crystal; symmetry; system; method; electron effective mass [m_0]
ordered Ba0.25Sr0.75O; Pm-3m, no. 221; -; r2SCAN; 0.51
4H-cadmium iodide; -; 2D sheet, 3 layers; LDA; 0.39